Calculated properties

According to r2SCAN on HSE06 geometries, a H–Hf defect pair (H_{i}–Hf_{Al}) in w-aluminium nitride (charge -1, spin 1/2, about C1 symmetry, nucleus: Al with 4 N at 1.87 to 1.90 Å, 5.38 Å from the atom with the most spin) has a ²⁷Al quadrupolar coupling constant of 2.45 MHz and an atomic spin population (Voronoi partitioning) of 0.009 electrons. According to HSE06, a Ge–C defect pair (Ge_{Al}–C_{Al}) in α-aluminum(III) oxide (charge +1, spin 1/2, about C3 symmetry, nucleus: Al with 6 O at 1.82 to 2.16 Å, 2.99 Å from the atom with the most spin, mean of 3 alike) has a ²⁷Al quadrupolar coupling constant of 5.03 MHz, an EFG asymmetry (Vxx − Vyy)/Vzz of 0.50, an atomic spin population (Voronoi partitioning) of 0.003 electrons, a site-projected net spin of s character (PAW sphere) of 0.001 electrons, an integrated p spin density inside the atomic PAW sphere of 0.001 electrons and an integrated d spin density inside the atomic PAW sphere of 0.001 electrons.